Computed values

the reaction SiHOCH(CH3)2* → CH3CH(CH3)O* + SiH* on Si/Ti-terminated C54-TiSi2(131) (axes a < b < c)
functional: RPBE//rev-vdW-DF2
remark: not checked against measurements
ΔE_r (each adsorbed species calculated separately): -0.51 eV

Si(100)-(2×1):Br with one Br on each dimer atom, etch step (*Si)2SiBr2 + HBr(g) → (*Si)SiBr3 + *SiH (HBr breaking the Si-Si back bond; once the site has reacted with 1 Br2), surface unit cell of 1.18 nm²
functional: rev-vdW-DF2//r2SCAN+rVV10
remark: not checked against measurements; includes the strain of a crowded layer; one ligand starts as a bridge to another atom; other bonds change too
energy change from the separated reactants to the product: 0.38 eV
ΔE_rxn (separated reactants → product, most favourable site found): -0.27 eV